Calculated properties

[LAK on r2SCAN geometries] InGaZnO₄ in a low-density amorphous state at 5.24 g/cm³, O atom (bonded to 1 In, 1 Ga and 2 Zn; 3.74 Å from the defect) at an O vacancy (charge +2; the missing O was bonded to 2 In and 2 Zn; nearest metals In at 2.4 Å, Zn at 2.4 Å, Zn at 2.5 Å, In at 2.7 Å and Ga at 3.4 Å) (remark: such values missed their lab check; a learned potential made the glass): electric quadrupole coupling constant C_Q of the O-17 nucleus = 3.02 MHz